formula	space group	system	method	hole conductivity effective mass (directional harmonic mean) [m0]	ΔE vs. the undeformed cell [meV/atom]	average of the two in-plane principal stresses (tension taken as positive) [GPa]
monoclinic TaNbO5	P2/m	+0.5% biaxial strain in the (100) plane	r2SCAN meta-GGA	1.745	0.535	1.700